At the r²SCAN+rVV10 level, a zero-bias MIM junction of FE HfO2(001) (Pca2_1) with Mo(110) on both sides (8 cation planes thick, bcc Mo strained to fit the film, abrupt single-domain model, polarization counted from cubic fluorite, with 1/2 O removed and 1/2 N added for each outermost cation at its top interface, polarized toward the top interface, at the interface that the polarization points toward) (remark: not checked against measurements; the film reconstructed here) shows a Hf(film)–Mo(electrode) contacts per unit interface area of 30.6 per nm², a minimum d(Hf–Mo) across the interface (film Hf, electrode Mo) of 2.76 Å and an average Hf–Mo contact length (Hf in the film, Mo in the electrode) of 3.21 Å.
According to r²SCAN+rVV10, a short-circuited Mo(110)/wurtzite Al0.67Sc0.33N(0001)/Mo(110) capacitor (8 cation planes thick, ordered alloy with zigzag chains of the rarer cation, bcc Mo strained to fit the film, abrupt single-domain model, with Hf in place of all the outermost cations at its top interface, polarized toward the top interface, at the interface that the polarization points toward) (remark: not checked against measurements) has a Hf(film)–Mo(electrode) contacts per unit interface area of 42.2 per nm², a minimum d(Hf–Mo) across the interface (film Hf, electrode Mo) of 2.71 Å and an average Hf–Mo contact length (Hf in the film, Mo in the electrode) of 3.27 Å.